First-principles data

Q: What does PBE give for a neutral Ca vacancy defect in CaZrPt$_{6}$ (P4/mmm) (32-atom cell)?
A: The density of states within about 0.4 eV of the Fermi level is 0.734 states/eV per atom.